At the r2SCAN level, Sr2Pd6Cu3Ag in P-6m2 shows a volume of 18 Å³ per atom.
At the PBEsol level, Sr4IrPd in C2/c shows a volume of 31 Å³ per atom.
According to PBEsol, CsMgTlF4 in I4mm has a volume of 18 Å³ per atom.
According to PET-OMAD-S (machine-learned potential), CuSnBiTe3 in P21/m has a volume of 29 Å³ per atom.